[r2SCAN+rVV10] (001)-oriented ferroelectric BaTiO₃ film (P4mm) sandwiched between short-circuited rhodium-terminated RhAl(001) electrodes, 16 cation planes thick, ending in TiO2 below and BaO above, CsCl-type RhAl strained to fit the film, abrupt single-domain model, polarized toward the top interface, planes counted from the interface that the polarization points away from (remark: not checked against measurements; the electrode is strained by up to 5.7%): g(E_F) for cation layer 7 = 3.5e-05 per eV per cation, g(E_F) for cation layer 8 = 4.2e-07 per eV per cation, g(E_F) for cation layer 9 = 6.8e-06 per eV per cation, g(E_F) for cation layer 10 = 1.5e-07 per eV per cation, g(E_F) for cation layer 11 = 6.7e-05 per eV per cation, g(E_F) for cation layer 12 = 4.7e-06 per eV per cation
[DD-PBE0 on HSE06 geometries] ZnGaInO₄ (P2/m), tin-vacancy pair (Sn(Ga)–V(Ga)), Ga and Zn ordered in rows, charge -1, spin 1/2, about C1 symmetry, nucleus: In with 6 O at 2.09 to 2.25 Å, 4.81 Å from the atom with the most spin (remark: this charge is never the stable one): NQCC of ¹¹⁵In = 198 MHz, N↑ − N↓ in the atom's Voronoi cell = 0.000 electrons
[scalar-relativistic r2SCAN] single gas-phase pair of neutral Al and Nb atoms, putative electronic ground state: energy gap between the two lowest electronic configurations found at 1.2 Å = 0.74 eV, energy gap between the two lowest electronic configurations found at 1.3 Å = 0.41 eV, energy gap between the two lowest electronic configurations found at 1.4 Å = 0.04 eV, energy gap between the two lowest electronic configurations found at 1.5 Å = 0.46 eV, energy gap between the two lowest electronic configurations found at 1.6 Å = 0.72 eV, energy gap between the two lowest electronic configurations found at 1.8 Å = 0.33 eV
[r2SCAN] H_i defect in amorphous Ga-Zn oxide, cation ratio Ga:Zn = 2:1, number of atoms: 168, sample index: 3 (remark: a learned potential made the glass; not checked against measurements): site-averaged energy over all O sites above the lowest-energy form found, q = +1 = 1.03 eV, standard deviation of the energy over all O sites, charge +1 = 0.44 eV
[PBE0-D3(BJ) on r2SCAN+rVV10 geometries] Si₂N₂O (amorphous), reaction Si-O + HF → Si-F + H-O of one molecule with one Si-O bond, scission of a representative 1.64 Å bond, with 1 O and 3 N around the attacked silicon and 2 Si subtending 114° at the leaving oxygen (remark: a learned potential made the glass; the attacked bond doesn't fully break): calculated band gap E_g at Γ for the transition structure = 4.98 eV, calculated Γ-point band gap of the product supercell = 5.03 eV
[collision-limit rate theory on r2SCAN-D4//ωB97X-D3(BJ)] the gas-phase ligand exchange CuI + Zn(C2H5)2 → Cu(C2H5) + Zn(C2H5)I (remark: not checked against measurements; no saddle was found, and the real rate may be far lower): common logarithm of an upper bound on the second-order rate coefficient in cm³ molecule⁻¹ s⁻¹ at 100 °C in the infinite-pressure limit = -9.6, common logarithm of an upper bound on the second-order rate coefficient in cm³ molecule⁻¹ s⁻¹ at 200 °C in the infinite-pressure limit = -9.5, common logarithm of an upper bound on the second-order rate coefficient in cm³ molecule⁻¹ s⁻¹ at 300 °C in the infinite-pressure limit = -9.5, common logarithm of an upper bound on the second-order rate coefficient in cm³ molecule⁻¹ s⁻¹ at 400 °C in the infinite-pressure limit = -9.5
[B2GP-PLYP-D3(BJ)//ωB97X-D3(BJ)] F-loss channel forming TaOF⁻ in DEA to gaseous TaOF₂ (remark: not checked against measurements): reaction threshold energy from thermochemistry at 0 K = 5.08 eV
[r2SCAN on r2SCAN+rVV10 geometries] paired Sc_Ga and O_N substituents at the 180° DW on (10-10) in wz-GaN, zigzag inversion domain wall IDB*, charge +1, defect on sites (0.333, 0.667, 0) and (0.333, 0.667, -0.5) of the non-polar prototype cell, one defect in every 99 Å² of wall plane, wall held planar throughout its motion (remark: not checked against measurements; uncorrected for its images' field, which can attract the wall): energy barrier for the domain wall to step through the defect in the easier direction = 3.289 eV, domain-wall step barrier through the defect, harder direction = 3.361 eV, E_a for domain-wall motion past the defect (overall, easy direction) = 3.470 eV, E_a for domain-wall motion past the defect (overall, hard direction) = 3.719 eV